Calculated properties

Q: What does r²SCAN+rVV10 give for Ba2TmInSe5 in Cmc2_1, no. 36?
A: The Ba 5p electron count per atom (filled states) is 6.0, the barycentre of the filled part of the Ba 5p band referenced to the valence band edge Ev is -12.17 eV, the Tm 5d electron count per atom (filled states) is 1.8, the In 5s electron count per atom (filled states) is 1.0, the barycentre of the filled part of the In 5s band referenced to the valence band edge Ev is -5.97 eV and the In 5p electron count per atom (filled states) is 1.6.

Q: What does r2SCAN give for SrYMgIn in P4mm, no. 99?
A: The Y 4d electron count per atom (filled states) is 2.3, the normalized first moment of the occupied Y 4d projected density of states about EF is -1.38 eV, the In 5s electron count per atom (filled states) is 1.4, the normalized first moment of the occupied In 5s projected density of states about EF is -5.41 eV, the In 5p electron count per atom (filled states) is 2.8 and the normalized first moment of the occupied In 5p projected density of states about EF is -1.52 eV.

Task: estimate the r2SCAN result for BaPdCu in P-6m2, no. 187.
Answer: Ba 5p electron count per atom (filled states) 6.0, normalized first moment of the occupied Ba 5p projected density of states about EF -13.57 eV, Pd 4d electron count per atom (filled states) 9.6, normalized first moment of the occupied Pd 4d projected density of states about EF -2.62 eV, Cu 3d electron count per atom (filled states) 9.8 and normalized first moment of the occupied Cu 3d projected density of states about EF -2.54 eV

Q: What does r2SCAN give for V6PdGe in Pm-3, no. 200?
A: The V 3d electron count per atom (filled states) is 4.0, the normalized first moment of the occupied V 3d projected density of states about EF is -1.65 eV, the Pd 4d electron count per atom (filled states) is 9.1, the normalized first moment of the occupied Pd 4d projected density of states about EF is -4.46 eV, the Ge 4s electron count per atom (filled states) is 1.4 and the normalized first moment of the occupied Ge 4s projected density of states about EF is -9.80 eV.

Task: estimate the r²SCAN+U result for K2PuW3O12 in R-3m, no. 166.
Answer: K 3p electron count per atom (filled states) 6.0, barycentre of the filled part of the K 3p band referenced to the valence band edge Ev -12.84 eV, Pu 6d electron count per atom (filled states) 1.4, barycentre of the filled part of the Pu 6d band referenced to the valence band edge Ev -3.49 eV, Pu 5f electron count per atom (filled states) 4.7 and barycentre of the filled part of the Pu 5f band referenced to the valence band edge Ev -1.27 eV

Q: What does r²SCAN+U+rVV10 give for CsV2Br8 in P-1, no. 2?
A: The Cs 5p electron count per atom (filled states) is 6.0, the normalized first moment of the occupied Cs 5p projected density of states about EF is -7.70 eV, the V 3d electron count per atom (filled states) is 3.5, the normalized first moment of the occupied V 3d projected density of states about EF is -2.44 eV, the Br 4p electron count per atom (filled states) is 5.4 and the normalized first moment of the occupied Br 4p projected density of states about EF is -2.57 eV.

Task: estimate the r²SCAN+rVV10 result for C16H18 in P2_1/c, no. 14.
Answer: C 2p electron count per atom (filled states) 3.2, barycentre of the filled part of the C 2p band referenced to the valence band edge Ev -4.44 eV, H 1s electron count per atom (filled states) 0.7 and barycentre of the filled part of the H 1s band referenced to the valence band edge Ev -4.78 eV

Task: estimate the r²SCAN+U result for Sr2LaWO6 in P-1, no. 2.
Answer: O 2p electron count per atom (filled states) 5.0 and barycentre of the filled part of the O 2p band referenced to the valence band edge Ev -4.17 eV

Q: What does r2SCAN give for Zr2Fe2Ni5 in C2/m, no. 12?
A: The Zr 4d electron count per atom (filled states) is 3.2, the normalized first moment of the occupied Zr 4d projected density of states about EF is -2.65 eV, the Fe 3d electron count per atom (filled states) is 6.7, the normalized first moment of the occupied Fe 3d projected density of states about EF is -2.98 eV, the Ni 3d electron count per atom (filled states) is 8.8 and the normalized first moment of the occupied Ni 3d projected density of states about EF is -2.17 eV.

Task: estimate the r2SCAN result for ZrFe4B in P6/mmm, no. 191.
Answer: Zr 4d electron count per atom (filled states) 3.0, normalized first moment of the occupied Zr 4d projected density of states about EF -2.61 eV, Fe 3d electron count per atom (filled states) 6.8, normalized first moment of the occupied Fe 3d projected density of states about EF -2.72 eV, B 2p electron count per atom (filled states) 2.8 and normalized first moment of the occupied B 2p projected density of states about EF -4.24 eV

Q: What does r²SCAN+rVV10 give for AuSH in Aem2, no. 39?
A: The Au 5d electron count per atom (filled states) is 9.6, the barycentre of the filled part of the Au 5d band referenced to the valence band edge Ev is -3.66 eV, the H 1s electron count per atom (filled states) is 0.6, the barycentre of the filled part of the H 1s band referenced to the valence band edge Ev is -6.73 eV, the S 3p electron count per atom (filled states) is 4.5 and the barycentre of the filled part of the S 3p band referenced to the valence band edge Ev is -4.70 eV.

Q: What does r2SCAN give for TiCuAuIn in F-43m, no. 216?
A: The Ti 3d electron count per atom (filled states) is 3.0, the normalized first moment of the occupied Ti 3d projected density of states about EF is -2.09 eV, the Cu 3d electron count per atom (filled states) is 9.7, the normalized first moment of the occupied Cu 3d projected density of states about EF is -3.48 eV, the Au 5d electron count per atom (filled states) is 9.5 and the normalized first moment of the occupied Au 5d projected density of states about EF is -5.84 eV.

Task: estimate the r2SCAN result for La2Co2Ni15 in R-3m, no. 166.
Answer: Ni 3d electron count per atom (filled states) 8.8 and normalized first moment of the occupied Ni 3d projected density of states about EF -2.14 eV

Task: estimate the r2SCAN result for Sc6Pd5Sn in Cmmm.
Answer: Sc 3d electron count per atom (filled states) 1.8, normalized first moment of the occupied Sc 3d projected density of states about EF -2.30 eV, Pd 4d electron count per atom (filled states) 9.3, normalized first moment of the occupied Pd 4d projected density of states about EF -3.56 eV, Sn 5s electron count per atom (filled states) 1.4 and normalized first moment of the occupied Sn 5s projected density of states about EF -8.01 eV

Task: estimate the r2SCAN result for MnAu3 in I4/mmm.
Answer: Mn 3d electron count per atom (filled states) 5.4, normalized first moment of the occupied Mn 3d projected density of states about EF -3.68 eV, Au 5d electron count per atom (filled states) 9.7 and normalized first moment of the occupied Au 5d projected density of states about EF -4.82 eV

Q: What does r²SCAN+rVV10 give for Tl2LaYS4 in P2/m, no. 10?
A: The Tl 6s electron count per atom (filled states) is 1.9, the barycentre of the filled part of the Tl 6s band referenced to the valence band edge Ev is -4.42 eV, the Tl 6p electron count per atom (filled states) is 0.9, the La 5d electron count per atom (filled states) is 1.8, the La 4f electron count per atom (filled states) is 0.2 and the barycentre of the filled part of the La 4f band referenced to the valence band edge Ev is -1.76 eV.

Task: estimate the r²SCAN+rVV10 result for octachlorotrisilane (Si3Cl8) in F-43c, no. 219.
Answer: Si 3p electron count per atom (filled states) 2.2, Cl 3p electron count per atom (filled states) 5.3 and barycentre of the filled part of the Cl 3p band referenced to the valence band edge Ev -1.91 eV

Q: What does r2SCAN give for SrMgSF2 in P4mm, no. 99?
A: The S 3p electron count per atom (filled states) is 5.5, the barycentre of the filled part of the S 3p band referenced to the valence band edge Ev is -1.08 eV, the F 2p electron count per atom (filled states) is 5.8 and the barycentre of the filled part of the F 2p band referenced to the valence band edge Ev is -5.28 eV.

Task: estimate the r²SCAN+rVV10 result for C20H14N2 in P-1, no. 2.
Answer: C 2p electron count per atom (filled states) 2.8, barycentre of the filled part of the C 2p band referenced to the valence band edge Ev -4.42 eV, H 1s electron count per atom (filled states) 0.7, barycentre of the filled part of the H 1s band referenced to the valence band edge Ev -5.98 eV, N 2p electron count per atom (filled states) 3.6 and barycentre of the filled part of the N 2p band referenced to the valence band edge Ev -3.37 eV

Task: estimate the r2SCAN result for CaRh3C in Pm-3m, no. 221.
Answer: Rh 4d electron count per atom (filled states) 8.2, normalized first moment of the occupied Rh 4d projected density of states about EF -2.44 eV, C 2p electron count per atom (filled states) 3.2 and normalized first moment of the occupied C 2p projected density of states about EF -5.46 eV

Task: estimate the r²SCAN+rVV10 result for C12H24MnN10O10 in P-1, no. 2.
Answer: Mn 3d electron count per atom (filled states) 5.2, barycentre of the filled part of the Mn 3d band referenced to the valence band edge Ev -1.54 eV, C 2p electron count per atom (filled states) 2.3, barycentre of the filled part of the C 2p band referenced to the valence band edge Ev -6.99 eV, O 2p electron count per atom (filled states) 4.9 and barycentre of the filled part of the O 2p band referenced to the valence band edge Ev -5.45 eV

Task: estimate the r²SCAN+U result for ZnFeO(PO4) in Cc, no. 9.
Answer: O 2p electron count per atom (filled states) 5.2 and barycentre of the filled part of the O 2p band referenced to the valence band edge Ev -3.46 eV

Q: What does r2SCAN give for HfTi2Ni2Pd2As4 in Pm, no. 6?
A: The Pd 4d electron count per atom (filled states) is 9.2, the normalized first moment of the occupied Pd 4d projected density of states about EF is -3.78 eV, the As 4s electron count per atom (filled states) is 1.6, the normalized first moment of the occupied As 4s projected density of states about EF is -12.22 eV, the As 4p electron count per atom (filled states) is 3.8 and the normalized first moment of the occupied As 4p projected density of states about EF is -4.39 eV.

Q: What does r²SCAN+rVV10 give for C8H15AlN4O8P2 in P-1, no. 2?
A: The O 2p electron count per atom (filled states) is 5.1, the barycentre of the filled part of the O 2p band referenced to the valence band edge Ev is -3.32 eV, the N 2p electron count per atom (filled states) is 3.7, the barycentre of the filled part of the N 2p band referenced to the valence band edge Ev is -6.11 eV, the H 1s electron count per atom (filled states) is 0.6 and the barycentre of the filled part of the H 1s band referenced to the valence band edge Ev is -6.12 eV.

Q: What does r2SCAN give for TbOF in R-3m?
A: The Tb 5d electron count per atom (filled states) is 1.1, the barycentre of the filled part of the Tb 5d band referenced to the valence band edge Ev is -2.52 eV, the O 2p electron count per atom (filled states) is 4.9, the barycentre of the filled part of the O 2p band referenced to the valence band edge Ev is -1.15 eV, the F 2p electron count per atom (filled states) is 5.6 and the barycentre of the filled part of the F 2p band referenced to the valence band edge Ev is -3.97 eV.

Q: What does r2SCAN give for La2Ni4Al3 in Cmce, no. 64?
A: The La 5d electron count per atom (filled states) is 2.5, the normalized first moment of the occupied La 5d projected density of states about EF is -2.71 eV, the La 4f electron count per atom (filled states) is 0.2, the normalized first moment of the occupied La 4f projected density of states about EF is -1.81 eV, the Ni 3d electron count per atom (filled states) is 8.9 and the normalized first moment of the occupied Ni 3d projected density of states about EF is -2.05 eV.

Q: What does r2SCAN give for Y2BiF11 in Ibam?
A: The Y 4d electron count per atom (filled states) is 0.9, the barycentre of the filled part of the Y 4d band referenced to the valence band edge Ev is -2.45 eV, the Bi 6s electron count per atom (filled states) is 1.0, the barycentre of the filled part of the Bi 6s band referenced to the valence band edge Ev is -8.82 eV, the Bi 6p electron count per atom (filled states) is 0.8 and the barycentre of the filled part of the Bi 6p band referenced to the valence band edge Ev is -4.48 eV.

Q: What does r²SCAN+U give for SrBiCoRuO6 in Pc, no. 7?
A: The Ru 4d electron count per atom (filled states) is 5.6, the barycentre of the filled part of the Ru 4d band referenced to the valence band edge Ev is -4.22 eV, the O 2p electron count per atom (filled states) is 5.0 and the barycentre of the filled part of the O 2p band referenced to the valence band edge Ev is -3.24 eV.

Task: estimate the r2SCAN result for Sr2Ag3In4Ge in P-4m2, no. 115.
Answer: Ag 4d electron count per atom (filled states) 9.8, normalized first moment of the occupied Ag 4d projected density of states about EF -5.13 eV, In 5s electron count per atom (filled states) 1.4, normalized first moment of the occupied In 5s projected density of states about EF -5.49 eV, In 5p electron count per atom (filled states) 2.5 and normalized first moment of the occupied In 5p projected density of states about EF -2.48 eV

Task: estimate the r²SCAN+rVV10 result for C26H48N2O4 in P-1, no. 2.
Answer: N 2p electron count per atom (filled states) 3.6 and barycentre of the filled part of the N 2p band referenced to the valence band edge Ev -4.12 eV

Task: estimate the r2SCAN result for Cr3Mn2Ga2 in R-3m, no. 166.
Answer: Cr 3d electron count per atom (filled states) 5.0, normalized first moment of the occupied Cr 3d projected density of states about EF -2.31 eV, Mn 3d electron count per atom (filled states) 5.6, normalized first moment of the occupied Mn 3d projected density of states about EF -3.17 eV, Ga 4s electron count per atom (filled states) 1.2 and normalized first moment of the occupied Ga 4s projected density of states about EF -7.36 eV

Q: What does r2SCAN give for PtCuGa in C2/m, no. 12?
A: The Ga 4p electron count per atom (filled states) is 2.4 and the normalized first moment of the occupied Ga 4p projected density of states about EF is -4.71 eV.